Calculated properties

NiCp2 adsorbed on Ni/Si-terminated NiSi(111) precovered with 2.6 Si per nm², 1.54 nm² cell by rev-vdW-DF2 -> nearest surface Si distance from adsorbate C 1.93 angstrom, r<sub>max</sub>(Ni–C), adsorbate-internal bonds 2.15 angstrom, largest C-C bond length inside the adsorbate 1.56 angstrom